DFT results

Q: What does PBEsol on HSE06 geometries give for Mg on the Sn site (Mg_Sn) in rutile SnO2 (P42/mnm, #136) (+1 charge state, S = 3/2, symmetry close to Cs) (remark: a lower, rearranged state exists; the ground state is unsure; not a gapped ground state in this method)?
A: The total spin population on the Mg atoms is -0.01 electrons, the total spin population on the O atoms is 3.08 electrons and the total spin population on the Sn atoms is -0.07 electrons.

Q: What does r2SCAN on HSE06 geometries give for N on the O site next to a Mg vacancy (N_O–V_Mg) in periclase (MgO) (spin-1/2 center with net charge -2 and nearly C4v symmetry)?
A: The total spin population on the Mg atoms is 0.05 electrons, the total spin population on the N atoms is 0.84 electrons and the total spin population on the O atoms is 0.12 electrons.

Task: estimate the r2SCAN on HSE06 geometries result for Mg on Si's site next to a vacancy of N in β-Si3N4 (P63/m) (charge 0, spin 1/2, on the N site with 3 Si at a mean 1.73 Å, about Cs symmetry) (remark: this charge is never the stable one).
Answer: total spin population on the Mg atoms 0.11 electrons, total spin population on the N atoms 0.35 electrons and total spin population on the Si atoms 0.54 electrons

Q: What does PBEsol on HSE06 geometries give for Mg on the Si site next to an O vacancy (Mg_Si–V_O) in alpha-quartz SiO2 (+1 charge state, S = 1/2, symmetry close to C1) (remark: HSE06, which gave the structure, may spread the hole too far)?
A: The total spin population on the Mg atoms is -0.01 electrons, the total spin population on the O atoms is 1.01 electrons and the total spin population on the Si atoms is -0.01 electrons.

Q: What does r2SCAN on HSE06 geometries give for a Mg substitutional (Mg_Si) in c-Si (charge state +1, total spin 3/2, approximate point group Td (-43m)) (remark: a mean over unlike nuclei or directions)?
A: The total spin population on the Mg atoms is 0.30 electrons and the total spin population on the Si atoms is 2.70 electrons.

Q: What does PBEsol on HSE06 geometries give for Mg on Ti's site in anatase TiO2 (I41/amd) (charge -1, spin 1/2, about C2v symmetry) (remark: this charge is never the stable one)?
A: The total spin population on the Mg atoms is 0.00 electrons, the total spin population on the O atoms is 1.06 electrons and the total spin population on the Ti atoms is -0.06 electrons.

Task: estimate the HSE06 result for Mg on Ti's site in tetragonal SrTiO3 (I4/mcm) (charge -1, spin 1/2, about C1 symmetry) (remark: this charge is never the stable one; some of the distortion may be the host's own).
Answer: total spin population on the Mg atoms 0.00 electrons, total spin population on the O atoms 1.07 electrons, total spin population on the Sr atoms -0.01 electrons and total spin population on the Ti atoms -0.06 electrons